W2MoSi3Ge3 in C2
functional: PBE0
remark: doubtful: it includes the strain energy of another functional's geometry
energy of mixing from W2MoSi6 and W2MoGe6 in the C222 structure: 29.18 meV/atom